## gas-phase dissociative electron attachment e⁻ + HfCl4(SMe2) → HfCl4⁻ + Me2S
PBE0-D3(BJ)//ωB97X-D3(BJ) results
remark: not checked against measurements
minimum energy thermochemically required for the reaction at 0 K: -0.32 eV

## dissociative attachment process e + SiH3(NCO) → H⁻ + SiH2(NCO) in the gas phase
r2SCAN-D4//ωB97X-D3(BJ) results
remark: not checked against measurements
minimum energy thermochemically required for the reaction at 0 K: 3.02 eV

## dipolar dissociation (DD) channel e⁻ + MoBr(CO) → Br⁻ + [Mo(CO)]⁺ + e⁻ (gas phase)
PBE0-D3(BJ)//ωB97X-D3(BJ) results
remark: not checked against measurements
minimum energy thermochemically required for the reaction at 0 K: 7.38 eV

## the gas-phase dissociative ionization e⁻ + Nb(NtBu)Br → Nb(NtBu) + Br⁺ + 2 e⁻
r2SCAN-D4//ωB97X-D3(BJ) results
remark: not checked against measurements
minimum energy thermochemically required for the reaction at 0 K: 15.94 eV

## the gas-phase dissociative ionization e⁻ + SnMe3(OiPr) → SnMe2(OiPr) + CH3⁺ + 2 e⁻
r2SCAN-D4//ωB97X-D3(BJ) results
remark: not checked against measurements
minimum energy thermochemically required for the reaction at 0 K: 12.75 eV

## TaCl3(NH2) + Cl⁺ + 2e⁻ channel in the electron ionization of gas-phase TaCl4(NH2)
B2GP-PLYP-D3(BJ)//ωB97X-D3(BJ) results
remark: not checked against measurements
minimum energy thermochemically required for the reaction at 0 K: 16.90 eV

## dissociative ionization of gaseous InH(OH)2 to InH(OH)⁺ + OH + 2e⁻ by electron impact
PBE0-D3(BJ)//ωB97X-D3(BJ) results
remark: not checked against measurements
minimum energy thermochemically required for the reaction at 0 K: 10.71 eV

## gas-phase dissociative electron attachment e⁻ + SiMe2Br → SiMe2⁻ + Br
CCSD(T)//ωB97X-D3(BJ) results
remark: not checked against measurements
minimum energy thermochemically required for the reaction at 0 K: 2.57 eV